Simulation summary

cubic VPt3 (Pm-3m) by BEEF-vdW (remark: without LO-TO splitting) => top zone-centre optical mode 171 cm^-1
cubic ScAgZnAl (F-43m) by PBEsol+SOC => computed energy gap 0.00 eV
tetragonal Sc2HfIn (P4/mmm) by LAK => average DOS within approximately ±0.4 eV of the Fermi level 0.898 states/eV per atom
cubic Zr2MoAu (Fm-3m), lattice parameters set to Ti2MoAu values by MACE-MPA-0 (machine-learned potential) => frequency of the lowest Γ-point optical mode (negative values denote imaginary frequencies) 190.3 cm^-1
rhombohedral tantalum monoxide (TaO) (R-3m) by HSE06 => average DOS within approximately ±0.2 eV of the Fermi level 0.357 states/eV per atom, mean Fermi speed 9.374 10⁵ m/s
tetragonal K2Ca2AsP (P-4m2) by r2SCAN => volume per atom 31.8 Å3/atom
tetragonal LaPtP (I41md) by r2SCAN => volumetric mass density 9.519 g/cm^3, avg. NN distance rNN 2.663 Å, a 4.180 Å, lattice parameter c 14.57 Å, average distance from the Pt site to its 3 nearest neighbors 2.421 Å
Hg2Zn4TeSSe4 (C2) by HSE06 => highest Gamma-point phonon wavenumber of the calculated cell 283.9 cm^-1, ΔH_mix relative to HgZn2SSe2 (Imm2) and HgZn2TeSe2 (Imm2) 1.500 meV per atom